We ran r2SCAN on S at the Σ17 (410)[001] symmetric tilt grain boundary in fcc Cu (substitutional at Cu site, 3.79 solute atoms/nm²) and found that its minimum S–Cu separation is 2.29 Å, its Bader partial charge on the S solute is -0.79 e and its GB expansion along the plane normal, referenced to the clean GB is 0.05 Å.